DFT results

amorphous SiO2 with 4.1 OH/nm², reaction [C2H3O2]* + CoCp2 → C5H5* + [C2H3O2]Co(C5H5) (CoCp2 = bis(cyclopentadienyl)cobalt) at a full inhibitor layer of acetic acid (bound by AcOH + OH* → C2H3O2* + H2O; 3.4 per nm²), 10 Pa gas pressure, 1.45 nm² cell by transition-state theory on HSE06-D3(BJ)//r²SCAN+rVV10 (remark: not checked against measurements; a higher saddle may lie on the way; from a constrained structure, not a true saddle; one patch of a glass that a learned potential made; the slab has a lower form; with estimated vibrations) => log10 of the net rate per site in s⁻¹, ignoring competing reactions (150 °C) -15.3, log10 of the net rate per site in s⁻¹, ignoring competing reactions (250 °C) -12.6, log10 of the net rate per site in s⁻¹, ignoring competing reactions (350 °C) -10.8